When the (311) surface of L12 MnPt3 (space group Pm-3m) (7.0 Å film) is calculated with HSE06 hybrid DFT, the theoretical bandgap is 0.00 eV. When ordered Ba0.25Sr0.75Si2 (space group P-3m1) is calculated with PET-MAD-S 1.6 (machine-learned potential), the volume per atom is 24.0 Å^3/atom. We ran DFT (PBEsol) on O-site Cl (6-fold site) in Na4NpO5 (space group I4/m) (1 in 15) and found that its theoretical largest gap near EF is 1.558 eV and its theoretical ε(lowest unoccupied) − ε(highest occupied) is 0.000 eV. We ran DFT (PBEsol) on Zn5S2SeTe2 (space group Cm) (remark: doubtful) and found that its directionally averaged hole effective mass (harmonic mean) is 0.240 m_e.